Calculated properties

Q: What does DFT (r2SCAN) give for NaLiIrCl6 (P-31c, no. 163)?
A: The Ir-5d N(EF) per eV per Ir atom is 1.44 and the Cl-3p N(EF) per eV per Cl atom is 0.20.